Calculated properties

* gaseous MoCl5(thf), name: pentachloro(tetrahydrofuran)molybdenum: ωB97M-V//ωB97X-D3(BJ) Mo 4d share of the extra electron's orbital in the relaxed anion 65 %, Cl 3p share of the extra electron's orbital in the relaxed anion 32 %, root-mean-square radius of the extra electron's orbital in the relaxed anion 1.7 Å